Calculated properties

When rhombohedral intermetallic SrAgNiZn [R3m, rhombohedral] is calculated with DFT-r2SCAN, the in-plane ρ0 × λ (⊥ c) is 12.34 10⁻¹⁶ Ω m² and the ρλ product along [001] is 37.93 10⁻¹⁶ Ω m². We ran rMS-RPBEl on orthorhombic Ca2MnO3 (calcium manganese oxide) [Immm, orthorhombic] and found that its net magnetic moment μ is 0.53 Bohr magnetons per atom.